Formula, Symmetry, Case, Functional, Remark, Result
Ti2Co5Al3, No. 166, -, DFT (r2SCAN), -, energy of formation -0.58 eV per atom
K4La10Te11, No. 164, spin-restricted, r2SCAN+rVV10, -, density 5.00 g/cm³; cohesive energy 4.54 eV/atom; states at Fermi level 0.60 per eV per atom
Ti2TcPd5, No. 47, (0 0 1) face, DFT (r2SCAN), -, surface energy 1.91 J/m²
Cs2MgAlGe2, P-4m2, -, DFT (r2SCAN), -, net moment 0.00 μB per atom
Tl2Ba5F12, No. 166, -, r2SCAN+rVV10, -, net moment 0.00 μB per atom
Rb4AsBr3, No. 4, (0 1 0) face, r2SCAN+rVV10, may be polar, surface energy 0.22 J/m²
LaBiSe3, No. 11, (1 1 3) face, r2SCAN+D4, -, surface energy 0.45 J/m²
Ac3GeS2, No. 51, -, DFT (r2SCAN), -, net moment 0.00 μB per atom
AgZnGaS3, No. 20, (1 0 1) face, DFT (r2SCAN), -, surface energy 0.46 J/m²
FeNiPt, Imm2, -, DFT (r2SCAN), -, density 13.39 g/cm³; energy above competing phases 46 meV/atom; cohesive energy 5.23 eV/atom; states at Fermi level 0.53 per eV per atom
Th7ZrN8H8, F-43m, -, hybrid DFT (HSE06), -, computed band gap with spin-orbit coupling 2.65 eV
Li3OCl, Pm-3m, -, DFT (r2SCAN), -, energy of formation -1.99 eV per atom
Sc5RhPd3Cu, No. 129, -, DFT (r2SCAN), -, shear modulus 37 GPa; Young's modulus 102 GPa
MgAl2SiN4, Pmn21, -, DFT (r2SCAN), -, density 3.22 g/cm³; energy above competing phases 4 meV/atom; cohesive energy 5.59 eV/atom
Fe3GaB4, No. 47, (0 1 3) face, DFT (r2SCAN), -, surface energy 1.35 J/m²
Lu4Sn3O12, No. 2, -, hybrid DFT (HSE06), -, computed band gap 4.32 eV
Ir6CdSn2B3, No. 189, -, DFT (r2SCAN), -, density 14.26 g/cm³; energy above competing phases 13 meV/atom; cohesive energy 5.97 eV/atom; states at Fermi level 0.29 per eV per atom
Ti2CrC3, No. 194, (10-10) face, DFT (r2SCAN), -, work function 4.14 eV
Mn2O(AsO4), No. 58, "double counting: following, kelvin: 600", r2SCAN+DMFT at 600 K, -, "magnetic ions' share of the states at the poorer edge of the gap by DMFT, taken as 0 if there is no gap or a wide band sets it 41 %"
Ta9TlGaTe4, P4/mmm, -, DFT (r2SCAN), -, energy of formation -0.13 eV per atom
RbTaNb2O8, No. 65, (0 2 1) face, r2SCAN+rVV10, the crystal distorts in a learned potential, semilocal electron affinity 4.19 eV; semilocal ionisation energy 6.23 eV
WPt2, No. 63, -, DFT (r2SCAN), -, volume 15.2 Å³ per atom
Sr16Sn7PoO32, No. 10, -, r2SCANh, -, net moment 0.00 μB per atom
LiBaCaNbO5, No. 129, (1 1 2) face, DFT (r2SCAN), -, surface energy 0.75 J/m²